Computed values

V2In2O7 [Fd-3m, cubic] / DFT-r2SCAN / theoretical density 6.19 g/cm^3 / energy above the lowest-energy combination of other phases 87 meV/atom / cohesive energy E_c 5.29 eV per atom / DOS at the Fermi level 0.03 per eV per atom
BiHgSb [P3m1, trigonal] / r2SCAN+rVV10 / theoretical density 9.70 g/cm^3 / energy above the lowest-energy combination of other phases 59 meV/atom / cohesive energy E_c 1.98 eV per atom / DOS at the Fermi level 0.31 per eV per atom
Na6O9S2 [Fm-3m, cubic] / r2SCAN+rVV10 / theoretical density 2.62 g/cm^3 / energy above the lowest-energy combination of other phases -11 meV/atom / cohesive energy E_c 4.18 eV per atom
cobalt metatitanate [R32, rhombohedral] / DFT-r2SCAN / theoretical density 5.04 g/cm^3 / energy above the lowest-energy combination of other phases 49 meV/atom / cohesive energy E_c 6.01 eV per atom; vs measured: CoTiO3 (R-3): density 4.986 g/cm³ (X-ray)
Ca2PdIn8 [P4/mmm] / DFT-r2SCAN / theoretical density 6.83 g/cm^3 / energy above the lowest-energy combination of other phases 19 meV/atom / cohesive energy E_c 2.94 eV per atom / DOS at the Fermi level 0.39 per eV per atom
Ga4CoSc [Cmcm, orthorhombic] / DFT-r2SCAN / theoretical density 6.76 g/cm^3 / energy above the lowest-energy combination of other phases 56 meV/atom / cohesive energy E_c 3.76 eV per atom / DOS at the Fermi level 0.33 per eV per atom
Al2BaSi2 [Pnma, orthorhombic] / DFT-r2SCAN / theoretical density 3.51 g/cm^3 / energy above the lowest-energy combination of other phases -88 meV/atom / cohesive energy E_c 4.08 eV per atom / DOS at the Fermi level 0.07 per eV per atom
stannite-type ZnCu2SiTe4 / r2SCAN+rVV10 / theoretical density 5.79 g/cm^3 / energy above the lowest-energy combination of other phases 11 meV/atom / cohesive energy E_c 3.29 eV per atom; vs measured: density 5.77 g/cm³ (stannite, 300 K, X-ray)
Ca3PdCu [R3] / DFT-r2SCAN / theoretical density 3.66 g/cm^3 / energy above the lowest-energy combination of other phases 19 meV/atom / cohesive energy E_c 3.20 eV per atom / DOS at the Fermi level 0.47 per eV per atom
Mg4Sb2O9 [P-3c1, trigonal] / DFT-r2SCAN / theoretical density 4.98 g/cm^3 / energy above the lowest-energy combination of other phases -13 meV/atom / cohesive energy E_c 4.87 eV per atom
SnCaN2 [Pna21, orthorhombic] / r2SCAN+rVV10 / theoretical density 4.76 g/cm^3 / energy above the lowest-energy combination of other phases 59 meV/atom / cohesive energy E_c 4.46 eV per atom
BaCaO4 [P-1, triclinic] / DFT-r2SCAN / theoretical density 4.42 g/cm^3 / energy above the lowest-energy combination of other phases 73 meV/atom / cohesive energy E_c 4.61 eV per atom